Calculated properties

| Crystal | Space group | Case | Theory | Ionization potential [eV] |
|---|---|---|---|---|
| (110) cubic Cs2NaTiBr6 surface | Fm-3m | 15.4 Å film | hybrid DFT (HSE06) | 6.06 |